Compound  Symmetry  System  Theory  Remark  Calculated bandgap [eV]  measured
Nb1 S3 Se3 Sn2  R3, No. 146  at 2 gigapascals  HSE06  -  0.00  -
Ti3Sn  Pmmn  +2% uniaxial strain along [001]  PBEsol+DMFT  -  0.00  -
Al1 Ba1 Ca2  Cmcm, No. 63  same cell size and shape as BaCa₂Sn  r²SCAN  -  0.00  -
A15 Ta₃Sn  -  at 6 gigapascals  r2SCAN-L  -  0.00  Ta3Sn (A15, Pm-3n) at ambient pressure: band gap = 0 eV (a metal, no gap)
Ga2 Ru8 Ta1 Zr5  P2/m, No. 10  (100)-plane biaxial strain: +1.6%  HSE06  -  0.00  -
Fe3O4  Cmcm  at 5 GPa  PBEsol  not the ground state  0.00  -
C₃H₁₂InN  R3m, No. 160  -  CAM-B3LYP  -  8.63  -
Ag2 Au5 Fe1  I4/mmm, No. 139  -  vdW-DF-C09  -  0.00  -